First-principles data

Calculations on the (001) face of LiCaSb in Pnma (outermost layer Ca, subsurface Sb) with r²SCAN yield an E$_{surf}$ of 0.76 J/m2.